GaInPSb (Pmm2) (+1% biaxial strain in the (001) plane) was studied in PET-OMAD-S (machine-learned potential), where its lowest optical phonon at the zone centre (negative if imaginary) equals 56.91 cm⁻¹.